OFR2 run on ordered Sc2Al0.5In0.5Se (P2/m) (remark: doubtful: it includes the strain energy of another functional's geometry) finished: excess enthalpy over a mechanical mixture of R-3m Sc2InSe and R-3m Sc2AlSe = 6.831 meV per atom